Crystal	Symmetry	System	Functional	Remark	ω<sub>max</sub>(Γ) [1/cm]
monoclinic KTl<sub>2</sub>TaO<sub>4</sub>	Cm	-0.5% biaxial strain in the (001) plane	r2SCAN	without LO-TO splitting	849
tetragonal AgZn<sub>2</sub>GaSe<sub>4</sub>	I-42m	+2.4% uniaxial strain along [110]	r2SCAN	without LO-TO splitting	246